Computed values

trigonal CuPd2In3 in P-3m1
functional: SevenNet-0 (machine-learned potential)
bulk modulus B_0: 109 GPa

orthorhombic OsPd5 in Cmmm
functional: HSE06
bulk modulus B_0: 210 GPa

cubic Ca2AuGa in Fm-3m
functional: PBEsol
bulk modulus B_0: 50 GPa

tetragonal SrAgLiGe2 in I-4m2
functional: PET-OMat-S (machine-learned potential)
bulk modulus B_0: 46 GPa